Simulation summary

crystal	symmetry	theory	volume per atom [Å3/atom]
BaLuCuS3	Cmcm	DFT-r2SCAN	22